- BaSrAl4S4Se4 (space group C222): PET-OMat-S+D3(BJ) (machine-learned potential) bulk modulus 36 GPa
- In3PtPd2 (space group P-3m1, #164): WC bulk modulus 138 GPa
- SnZr3Se8 (space group R-3m, #166): rVV10 bulk modulus 33 GPa
- Ni2MgCa2 (space group Immm, #71): PET-OMat-S (machine-learned potential) bulk modulus 50 GPa
- SnAgLaSr (space group F-43m, #216): PBEsol bulk modulus 48 GPa
- Rh2MoW3 (space group Fmm2, #42): PBEsol bulk modulus 298 GPa
- Cu3Mg2Si (space group R-3m, #166): MACE-MPA-0 (machine-learned potential) bulk modulus 96 GPa
- RhW4 (space group I4/m, #87): PBEsol bulk modulus 308 GPa